Calculated properties

compound & symmetry & system & functional & remark & result & experiment \\
\hline
Ta15Ru & Pm-3m & neutral Ta vacancy (site 4 of 4), 32-atom cell & DFT (r2SCAN) & - & density of states within about 0.4 eV of the Fermi level 1.068 states/eV per atom & - \\
In2GaP2As & No. 164 & neutral antisite In on the P sublattice, 24-atom cell & HISS & - & density of states within about 0.4 eV of the Fermi level 0.276 states/eV per atom & - \\
BaLaSb & I4/mmm & Bi substituting for Sb, 1 in 10 & SCAN+rVV10 & - & density of states within about 0.4 eV of the Fermi level 1.047 states/eV per atom & - \\
In4N2AsSb & No. 25 & neutral antisite Sb on the As sublattice, 32-atom cell & DFT (r2SCAN) & - & density of states within about 0.4 eV of the Fermi level 0.225 states/eV per atom & - \\
Sc4NS & No. 12 & B replacing N, 1 in 6 & DFT (PBEsol) & - & density of states within about 0.4 eV of the Fermi level 0.675 states/eV per atom & - \\
MgZrPdAg & No. 216 & neutral Mg vacancy, 32-atom cell & HSE12 & - & density of states within about 0.4 eV of the Fermi level 0.559 states/eV per atom & - \\
CuTl2PbN6O12 & No. 69 & neutral antisite Cu on the Tl sublattice, 44-atom cell & hybrid DFT (HSE06) & - & density of states within about 0.4 eV of the Fermi level 0.000 states/eV per atom; net spin moment of the cell 2 μB; largest spin moment on one atom 0.654 μB & - \\
Ta3W3Mo2 & No. 38 & neutral antisite Mo on the Ta sublattice (next to 2 Mo, 2 Ta and 4 W), 32-atom cell & BEEF-vdW & - & density of states within about 0.4 eV of the Fermi level 0.540 states/eV per atom & - \\
La3Cu4Al4 & No. 121 & Ag replacing Cu, 1 in 12 & SOGGA & - & density of states within about 0.4 eV of the Fermi level 0.587 states/eV per atom & - \\
Y5Co2Cu & No. 69 & neutral antisite Cu on the Co sublattice, 32-atom cell & DFT (PBEsol) & doubtful: it relaxed to a cell whose proportions differ from the given one's by over 8% & density of states within about 0.4 eV of the Fermi level 1.083 states/eV per atom & - \\
B2 ruthenium aluminide & No. 221 & Gd replacing Ru, 12.5% Gd & DFT (PBEsol) & - & density of states within about 0.4 eV of the Fermi level 0.520 states/eV per atom; spin polarisation near the Fermi level 0.97 %; net spin moment of the cell 7.299 μB; largest spin moment on one atom 6.994 μB & - \\
Ba2Rh3PdSb4 & No. 21 & - & r²SCAN+D3(BJ)-ATM & - & density of states within about 0.4 eV of the Fermi level 0.599 states/eV per atom & - \\
Ge6Si3C & No. 8 & Sn replacing Ge (site 3 of 6), 1 in 18 & GFN1-xTB (tight binding) & - & density of states within about 0.4 eV of the Fermi level 0.120 states/eV per atom & - \\
Ba2Zn4Ga3Ge & No. 21 & neutral Ga vacancy (5-fold site), 30-atom cell & hybrid DFT (HSE06) & - & density of states within about 0.4 eV of the Fermi level 0.376 states/eV per atom & - \\
TiRuIrSn & No. 119 & Zn replacing Sn, 1 in 8 & DFT (PBEsol) & - & density of states within about 0.4 eV of the Fermi level 0.387 states/eV per atom & - \\
Ti3Ir2NiAl3 & No. 189 & Sn replacing Al, 1 in 9 & DFT (r2SCAN) & - & density of states within about 0.4 eV of the Fermi level 0.364 states/eV per atom & - \\
Sr2Rh4Sn3Sb & No. 115 & neutral Sn vacancy (4-fold site), 30-atom cell & HISS & - & density of states within about 0.4 eV of the Fermi level 0.401 states/eV per atom & - \\
purple plague (AuAl2) & - & Mg replacing Al, 6.25% Mg & hybrid DFT (HSE06) & - & density of states within about 0.4 eV of the Fermi level 0.254 states/eV per atom & - \\
Y2PtGa8 & P4/mmm & neutral Pt vacancy, 44-atom cell & r²SCAN+SOC & - & density of states within about 0.4 eV of the Fermi level 0.340 states/eV per atom & - \\
Pt4SSe5Te2 & No. 1 & - & rev-vdW-DF2 & - & density of states within about 0.4 eV of the Fermi level 0.296 states/eV per atom & - \\
Ca5Ir3S9O3 & No. 189 & - & hybrid DFT (HSE06) & doubtful: the cells may be in different spin or electronic states, so their differences needn't come from the stated change & density of states within about 0.4 eV of the Fermi level 0.235 states/eV per atom & - \\
Ti5Sn3 & No. 193 & Lu replacing Sn, 1 in 12 & DFT (PBEsol) & - & density of states within about 0.4 eV of the Fermi level 0.989 states/eV per atom & - \\
Sn3Se4 & - & Bi replacing Sn (site 1 of 2) in a sheet, 1 in 12 & DFT-LDA & doubtful: the cells may differ in a second way, such as a distortion that only some of them made, so their differences needn't come from the stated change & density of states within about 0.4 eV of the Fermi level 0.454 states/eV per atom & - \\
Sr2NiTaO6 & I4/m & neutral Ta-on-Sr antisite, 40-atom cell & WC & - & density of states within about 0.4 eV of the Fermi level 0.251 states/eV per atom; spin polarisation near the Fermi level -0.64 %; net spin moment of the cell 7.166 μB; largest spin moment on one atom 1.395 μB & - \\
Sr4Ca6PdIr3 & No. 1 & - & SOGGA11 & - & density of states within about 0.4 eV of the Fermi level 0.493 states/eV per atom & - \\
Au8Ag2InGa & No. 12 & - & HISS & - & density of states within about 0.4 eV of the Fermi level 0.231 states/eV per atom & - \\
HfZr2PtAu2Al3 & No. 38 & - & r²SCAN+SOC & - & density of states within about 0.4 eV of the Fermi level 0.358 states/eV per atom & - \\
Co11PbSi4 & No. 221 & - & DFT (r2SCAN) & - & density of states within about 0.4 eV of the Fermi level 0.525 states/eV per atom; spin polarisation near the Fermi level -40.37 %; largest spin moment on one atom 1.933 μB & - \\
Ta3In & No. 223 & neutral antisite In on the Ta sublattice, 32-atom cell & HISS & - & density of states within about 0.4 eV of the Fermi level 0.768 states/eV per atom & - \\
Y2CrFe & No. 160 & Mn replacing Cr, 1 in 7 & r²SCAN+rVV10 & - & density of states within about 0.4 eV of the Fermi level 0.977 states/eV per atom & - \\
Hf2Si (dihafnium silicide) & No. 140 & W replacing Hf, 1 in 16 & DFT (r2SCAN) & - & density of states within about 0.4 eV of the Fermi level 0.387 states/eV per atom & - \\
CsCl-type neptunium arsenide & - & - & DFT (r2SCAN) & - & density of states within about 0.4 eV of the Fermi level 0.917 states/eV per atom; spin polarisation near the Fermi level 91.76 %; largest spin moment on one atom 3.758 μB & NpAs (NaCl type, Fm-3m): ordered moment 2.5 μB (for Np) \\